DFT results

Crystal & Symmetry & System & Functional & Remark & Result \\
\hline
PdPt5 & C2/m & - & r²SCAN+SOC & - & density of states within about 0.2 eV of the Fermi level 1.615 states/eV per atom \\
Hf5Cu & P4/mmm & - & PBEsol+SOC & - & density of states within about 0.2 eV of the Fermi level 1.140 states/eV per atom \\
MgCd2Bi2 & P-3m1 & - & AM05 & - & density of states within about 0.2 eV of the Fermi level 0.296 states/eV per atom \\
cubic MgSc3C & #221 & - & r2SCAN meta-GGA & - & density of states within about 0.2 eV of the Fermi level 1.005 states/eV per atom; shear modulus (Hill average) 52.85 GPa; Young's modulus (Hill average) 132.3 GPa; elastic constant C11 135.1 GPa; elastic constant C12 65.57 GPa; elastic constant C44 70.00 GPa \\
Ti3GaC & Cmcm & - & AM05 & - & density of states within about 0.2 eV of the Fermi level 0.699 states/eV per atom \\
trigonal SrCaAu2Al2 & #164 & using the SrCaAu2Ga2 cell parameters & DFT-LDA & - & density of states within about 0.2 eV of the Fermi level 0.638 states/eV per atom \\
tetragonal Ta2RhNiCu2Al2 & #115 & - & HSE06 hybrid DFT & - & density of states within about 0.2 eV of the Fermi level 0.235 states/eV per atom \\
cubic ZnIr2Ga & #225 & using the ZnCo2Ga cell parameters & DFT (PBEsol) & - & density of states within about 0.2 eV of the Fermi level 0.185 states/eV per atom; mean Fermi velocity 11.77 10⁵ m/s \\
tetragonal Zr3Au2Cd & #123 & - & DFT-LDA & - & density of states within about 0.2 eV of the Fermi level 0.859 states/eV per atom \\
orthorhombic Zr2CN & #59 & using the Nb2CN cell parameters & DFT (PBEsol) & - & density of states within about 0.2 eV of the Fermi level 0.193 states/eV per atom \\
hexagonal VPdS2 & #187 & - & AM05 & - & density of states within about 0.2 eV of the Fermi level 0.558 states/eV per atom; mean Fermi velocity 3.090 10⁵ m/s \\
tetragonal Al2Si & #129 & - & r2SCAN meta-GGA & - & density of states within about 0.2 eV of the Fermi level 0.391 states/eV per atom \\
orthorhombic Ba2MgCd3Ge4 & #21 & - & vdW-DF-C09 & doubtful & density of states within about 0.2 eV of the Fermi level 0.329 states/eV per atom \\
hexagonal NiPdP & #189 & - & r²SCAN+rVV10 & - & density of states within about 0.2 eV of the Fermi level 0.624 states/eV per atom \\
tetragonal CoPt2Pd2 & #107 & - & HSE06 hybrid DFT & - & density of states within about 0.2 eV of the Fermi level 0.562 states/eV per atom; spin polarisation near the Fermi level -45.48 %; largest spin moment on one atom 2.459 μB \\
tetragonal In3BN2P2 & #115 & under biaxial strain of +1.5% in the (001) plane & PBEsol+D3 & - & density of states within about 0.2 eV of the Fermi level 0.099 states/eV per atom \\
monoclinic SnMoS4 & #8 & under biaxial strain of +3% in the (100) plane & rVV10 & - & density of states within about 0.2 eV of the Fermi level 0.362 states/eV per atom; energy relative to the unstrained cell 12.28 meV/atom; mean in-plane stress, positive in tension 2.893 GPa \\
orthorhombic WMoRh2 & #65 & - & DFT-LDA & - & density of states within about 0.2 eV of the Fermi level 0.536 states/eV per atom \\
Ta2V5 & I4/mmm & on the lattice of Ta2Nb5 & r2SCAN meta-GGA & - & density of states within about 0.2 eV of the Fermi level 1.856 states/eV per atom \\
alpha-VIr & Cmmm & -1.5% uniaxial strain along [100] & HSE06 hybrid DFT & - & density of states within about 0.2 eV of the Fermi level 0.143 states/eV per atom; energy relative to the unstrained cell 4.503 meV/atom; uniaxial stress, positive in tension -7.121 GPa \\
hexagonal hafnium diphosphide & #191 & - & HSE06 hybrid DFT & - & density of states within about 0.2 eV of the Fermi level 0.509 states/eV per atom; mean Fermi velocity 8.898 10⁵ m/s \\
trigonal Ti3S3Se2Te & #156 & using the Mo3S3Se2Te cell parameters & HSE06+D3(BJ) & - & density of states within about 0.2 eV of the Fermi level 0.355 states/eV per atom \\
tetragonal Zr2InAl & #119 & - & r2SCAN meta-GGA & - & density of states within about 0.2 eV of the Fermi level 0.498 states/eV per atom; mean Fermi velocity 3.307 10⁵ m/s; Drude plasma energy (mean over directions) 2.763 eV; Drude plasma energy (in the basal plane) 2.521 eV; Drude plasma energy (along c) 3.192 eV; resistivity times mean free path, ρλ (mean over directions) 28.67 10⁻¹⁶ Ω m² \\
tetragonal iridium & #139 & - & AM05 & - & density of states within about 0.2 eV of the Fermi level 1.215 states/eV per atom; mean Fermi velocity 6.408 10⁵ m/s \\